perovskite SrTiO3 with 2 interstitial H and 1 Sr vacancy in 8 formula units, lowest arrangement found, stress-free, space group Pm, pseudocubic axes a ≤ b ≤ c by DFT (PBEsol) (remark: not checked against measurements; the cell is polar, so this may be a frozen ferroelectric's response; omits the quantum motion that keeps real SrTiO3 non-polar; includes local shifts around the defects) → ionic polarization from formal charges 20.9 μC/cm²
carbon–cobalt neutral-atom pair in isolation, pair energy minus the sum of the isolated-atom energies, lowest state found by scalar-relativistic r2SCAN (remark: not checked against measurements; r2SCAN's free Co atom has a configuration that isn't the lowest in CCSD(T)) → interaction energy (0.6 Å apart) 177.9 eV, interaction energy (0.7 Å apart) 91.41 eV, interaction energy (0.8 Å apart) 47.43 eV, interaction energy (0.9 Å apart) 24.32 eV, interaction energy (1 Å apart) 11.54 eV, interaction energy (1.1 Å apart) 4.166 eV